DFT results

## (101) surface of α-cristobalite SiO2 with 4.9 Q³ silanols per nm², reaction O-AlMe2* + OH → O-AlMe(OH)* + Me (ligand's substitution by a radical; following O-H* + AlMe3 → O-AlMe2* + CH4; the grafted Al is bonded to one O and one OH of the surface), 1.63 nm² surface cell
HSE06-D3(BJ)//r²SCAN+rVV10 results
calculated thin-slab band gap including surface states before the reaction: 5.93 eV
energy of the slab's highest occupied state with respect to vacuum prior to reaction: -7.30 eV
lowest unoccupied eigenvalue of the slab prior to the step (E_vac = 0): -1.37 eV
calculated E_gap (thin slab, incl. surface states, TS): 3.31 eV
calculated post-reaction bandgap of the thin slab with surface states included and any volatile product desorbed: 6.73 eV
highest occupied level of the slab relative to the vacuum level after the reaction and removal of any gaseous product: -8.02 eV

## Si(100)-2×1 with the dangling bond of every dimer atom saturated by one H, etch step (*Si)2(*SiH)SiF + HF(g) → (*Si)2SiF2 + *SiH2 (HF breaking the Si-Si dimer bond; doped with P; P in place of a subsurface Si, two bonds from the site), 1.18 nm² supercell
HSE06-D3(BJ)//r²SCAN+rVV10 results
remark: a state is metallic, and so sensitive to the k-mesh; its electronic state is in doubt; its k-points omit Γ, so the gap may be too wide
calculated band gap of the thin slab before the reaction step, including surface states: 0.00 eV
calculated electronic gap of the thin slab model at the TS geometry, counting surface states: 0.00 eV

## (0001) face of beta-Si3N4 carrying 6.0 OH and 6.0 NH groups per square nanometer, etch step (*N)SiF3 + HF(g) + H2O(g) → *NH + H2O(g) + SiF4(g) (HF breaking the last Si-N back bond, with H2O as the proton's relay; once the site has reacted with 2 HF), 1.50 nm² supercell
HSE06-D3(BJ)//r²SCAN+rVV10 results
remark: one edge is a state of the slab's back; the surface is metastable, as it has a lower form
calculated band gap of the thin slab before the reaction step, including surface states: 5.02 eV
energy of the highest occupied state of the initial slab, referenced to vacuum: -7.11 eV
vacuum-referenced lowest unoccupied eigenvalue of the slab prior to the step: -2.10 eV
calculated HOMO–LUMO gap of the thin slab after the step (including surface states, any gaseous product removed): 5.02 eV
highest occupied energy level of the slab relative to vacuum after the reaction step and removal of any gaseous product: -7.06 eV
slab LUMO energy vs. vacuum after reaction, with any gas-phase product removed: -2.03 eV

## clean germanium (100) surface with buckled dimers in a p(2×2) arrangement, etch step COF2(g) → COF (on 1 Ge) + F (on 1 Ge) (COF2 breaking its C-F bond), 1.28 nm² supercell
HSE06-D3(BJ)//r²SCAN+rVV10 results
remark: its k-points omit Γ, so the gap may be too wide
calculated band gap of the thin slab before the reaction step, including surface states: 0.75 eV
energy of the highest occupied state of the initial slab, referenced to vacuum: -5.08 eV
vacuum-referenced lowest unoccupied eigenvalue of the slab prior to the step: -4.33 eV
calculated electronic gap of the thin slab model at the TS geometry, counting surface states: 1.01 eV
calculated band gap of the thin slab with adsorbed products, including surface states: 0.93 eV